First-principles data

r²SCAN run on low-density amorphous InGaZnO₄ (5.24 g/cm³), O atom (bonded to 3 In; to 4 In without the defect; 3.52 Å from the defect) at an O vacancy (charge +2; the missing O was bonded to 3 In and 1 Zn; nearest metals In at 2.4 Å, In at 2.6 Å, Zn at 2.8 Å, In at 3.2 Å and Zn at 3.3 Å) (remark: such values missed their lab check; a learned potential made the glass; includes a lasting rearrangement of the glass; the sign means little, as η is near 1) finished: oxygen-17 quadrupolar coupling C_Q = -4.01 MHz, EFG asymmetry parameter η = 0.96
r²SCAN run on indium zinc oxide (amorphous, 1 In per 5 Zn), O atom (bonded to 2 In and 2 Zn at 1.97 to 2.23 Å), melt-quench model no. 1, without defects (remark: such values missed their lab check; a learned potential made the glass) finished: oxygen-17 quadrupolar coupling C_Q = -1.66 MHz, EFG asymmetry parameter η = 0.85
HSE06 on r2SCAN geometries run on a-In–Ga–Zn–O with cation ratio In:Ga:Zn = 4:1:1, O atom (bonded to 1 In, 1 Ga and 1 Zn; to 2 In and 1 Ga without the defect; 4.00 Å from the defect) at an O vacancy holding one H (charge -1; as H on metal; the missing O was bonded to 2 In, 1 Ga and 1 Zn; nearest metals Zn at 1.8 Å, In at 1.8 Å, Zn at 2.5 Å, In at 2.7 Å and In at 3.5 Å) (remark: such values missed their lab check; a learned potential made the glass; it may ionize in a larger cell; metals trap two of the electrons, and in HSE06 such forms are almost never as stable as charge +1) finished: oxygen-17 quadrupolar coupling C_Q = 5.12 MHz
LAK on r2SCAN geometries run on indium gallium oxide (amorphous, 1 In per 1 Ga), O atom (bonded to 2 In and 1 Ga at 1.80 to 2.22 Å), melt-quench model no. 4, without defects (remark: such values missed their lab check; a learned potential made the glass) finished: oxygen-17 quadrupolar coupling C_Q = 4.46 MHz
HSE06 on r2SCAN geometries run on indium gallium oxide (amorphous, 2 In per 1 Ga), O atom (bonded to 2 In and 1 Ga at 1.85 to 2.12 Å), melt-quench model no. 1, without defects (remark: such values missed their lab check; a learned potential made the glass) finished: oxygen-17 quadrupolar coupling C_Q = 5.19 MHz
LAK on r2SCAN geometries run on amorphous In-Ga-Zn oxide (In:Ga:Zn = 2:2:1), O atom (bonded to 2 In, 1 Ga and 1 Zn; 2.80 Å from the defect) at interstitial H (charge -1; as a hydroxyl; nearest metals Zn at 2.5 Å, Ga at 2.5 Å, In at 2.8 Å, Zn at 2.8 Å and In at 3.0 Å) (remark: such values missed their lab check; a learned potential made the glass; metals trap two of the electrons, and in HSE06 such forms are almost never as stable as charge +1) finished: oxygen-17 quadrupolar coupling C_Q = 2.73 MHz
r²SCAN run on am-In₂O₃, O atom (bonded to 4 In; 2.92 Å from the defect) at an O vacancy holding one H (charge +1; as H on metal; the missing O was bonded to 3 In; nearest metals In at 1.9 Å, In at 2.0 Å, In at 2.9 Å, In at 3.6 Å and In at 3.7 Å) (remark: such values missed their lab check; a learned potential made the glass) finished: oxygen-17 quadrupolar coupling C_Q = -3.02 MHz, EFG asymmetry parameter η = 0.17
HSE06 on r2SCAN geometries run on amorphous In-Ga-Zn oxide (In:Ga:Zn = 1:3:2), O atom (bonded to 1 In, 1 Ga and 1 Zn; 2.58 Å from the defect) at an O vacancy holding two H (charge 0; as two H on metals; the missing O was bonded to 1 Ga and 3 Zn; nearest metals Ga at 1.8 Å, Zn at 2.0 Å, Zn at 2.2 Å, Zn at 2.2 Å and Ga at 3.0 Å) (remark: such values missed their lab check; a learned potential made the glass) finished: oxygen-17 quadrupolar coupling C_Q = -1.46 MHz
HSE06 on r2SCAN geometries run on indium zinc oxide (amorphous, 1 In per 3 Zn), O atom (of a hydroxyl; neighbours Zn at 2.05 Å (which has 4 O), Zn at 2.06 Å (4 O), Zn at 2.08 Å (5 O); H at 0.985 Å; 0.98 Å from the defect) at interstitial H (charge +1; as a hydroxyl; nearest metals Zn at 2.5 Å, Zn at 2.5 Å, Zn at 2.6 Å, Zn at 2.6 Å and Zn at 2.6 Å) (remark: such values missed their lab check; a learned potential made the glass; includes a lasting rearrangement of the glass) finished: oxygen-17 quadrupolar coupling C_Q = -4.70 MHz, EFG asymmetry parameter η = 0.87
LAK on r2SCAN geometries run on amorphous In-Ga-Zn oxide (In:Ga:Zn = 1:1:2), O atom (bonded to 1 Ga and 3 Zn at 1.87 to 2.23 Å), defect-free, quenched sample 3 (remark: such values missed their lab check; a learned potential made the glass) finished: oxygen-17 quadrupolar coupling C_Q = 2.87 MHz
LAK on r2SCAN geometries run on a-In–Ga–Zn–O with cation ratio In:Ga:Zn = 1:1:4, O atom (bonded to 2 Ga and 1 Zn at 1.86 to 2.06 Å), melt-quench model no. 1, without defects (remark: such values missed their lab check; a learned potential made the glass) finished: oxygen-17 quadrupolar coupling C_Q = 4.13 MHz
LAK on r2SCAN geometries run on a-In–Ga–Zn–O with cation ratio In:Ga:Zn = 3:1:1, O atom (bonded to 2 In and 1 Ga; to 3 In and 1 Ga without the defect; 2.54 Å from the defect) at interstitial H (charge +1; as a hydroxyl; nearest metals Zn at 2.5 Å, In at 2.7 Å, Zn at 2.7 Å, In at 2.8 Å and Zn at 2.8 Å) (remark: such values missed their lab check; a learned potential made the glass) finished: oxygen-17 quadrupolar coupling C_Q = 3.89 MHz